Simulation summary

| Compound | Symmetry | Case | Functional | Theoretical Eg^dir [eV] |
|---|---|---|---|---|
| VNbO5 | No. 31 | - | DSH | 4.690 |
| Al3Ga2Y2As7 | No. 160 | with the lattice vectors of In2Ga2Al3As7 | HSE | 1.740 |